First-principles data

1. diamond cubic Si (space group Fd-3m), interstitial Ru, charge -1, spin 1/2, about D2d symmetry, nucleus: Si with 4 Si at 2.31 to 2.35 Å, 4.75 Å from the atom with the most spin, mean of 4 alike: r²SCAN on HSE06 geometries (remark: the isotropic part lacks core polarization) ²⁹Si isotropic hf coupling (A_xx + A_yy + A_zz)/3 4.37 MHz, anisotropic ²⁹Si hyperfine constant b (A∥ = a + 2b) -0.08 MHz